First-principles data

| Crystal | System | Functional | Remark | Nuclear quadrupole coupling constant C_Q of ⁶⁷Zn [MHz] | η (EFG) |
|---|---|---|---|---|---|
| amorphous InGaZnO4 of low density (4.75 g/cm³) | Zn atom (bonded to 4 O at 1.88 to 2.13 Å), defect-free, quenched sample 3 | r2SCAN | such values missed their lab check; a learned potential made the glass | -32.3 | 0.55 |